Simulation summary

According to N12, tetragonal Zr2Ta3NbN2 in P4mm, No. 99 has a density of electronic states g(E) within roughly 0.2 eV on either side of the Fermi level of 0.642 states/eV per atom.
At the DFT-r2SCAN level, monoclinic PbCdSn2TeSe3 in C2, No. 5 shows a volume per atom of 28.1 Å³/atom.
According to MACE-MPA-0 (machine-learned potential), BaCaTa2O6 in P4/mmm has a formation energy of -2.96 eV atom⁻¹.
At the DFT-PBEsol level, orthorhombic Lu3AlO6 in Cmc2_1, No. 36 ((100) biaxial strain, ε = +1.2%) shows a CBM effective mass of 0.36 m₀.
According to DFT-HSE06, trigonal VSn2PtSe8 in P3m1, No. 156 (uniaxial strain ε = +1.6% along [0001]) has a calculated Eg of 0.00 eV.
At the DFT-PBEsol level, a sheet of indium monoselenide (εxx = +1.6%, other strain components zero, x ∥ shortest lattice vector) shows an E_vac − E_CBM of 4.46 eV.
At the PBEsol+DMFT level, trigonal MoSnO2 in P3m1, No. 156 shows a largest persistent d-electron local moment in the paramagnet of 0.196 Bohr magnetons, a maximum equal-time d-shell moment of 1.683 Bohr magnetons and a quasiparticle mass renormalisation of 1.207.
At the DFT-HSE06 level, CaHfSiO5 in C2/c shows an a-axis lattice constant of 6.767 Å, a unit-cell edge length b of 8.885 Å, a c of 7.378 Å, a crystallographic density Dx of 5.344 g/cc, an avg. NN distance rNN of 1.797 Å and a β (conventional cell) of 113.8 deg.
At the DFT (LDA) level, trigonal Fe3CoPdCu in P3m1, No. 156 shows a volume per atom of 11.4 Å³/atom.
According to DD-r2SCANH, Ca2B2SiO7 in P-421m has a calculated minimum direct band gap of 9.583 eV.
According to rev-vdW-DF2, monoclinic ZrTiS4 in P2/m, No. 10 ((100) biaxial strain, ε = -1.5%) has a strain energy Es of 5.001 meV per atom and an average in-plane normal stress (+ tensile, − compressive) of -2.631 GPa.
According to PET-OMat-S (machine-learned potential), IrPt4Ag3 in P3m1 (remark: without LO-TO splitting) has a highest Γ-point phonon frequency of 178 cm^-1.